K2EuSi4O10F [No. 11] | r²SCAN | electron density of states mass: 16 m_e | effective density of conduction states at 300 K: 1.5e+21 per cm³ | distance to the next conduction band of its spin: 0.00 eV | distance to the conduction bottom of the other spin: 3.72 eV | hole density of states mass: 14 m_e | effective density of valence states at 300 K: 1.3e+21 per cm³
La2CuInSe5 [Pnma] | r²SCAN | mean electron mass: 0.37 electron masses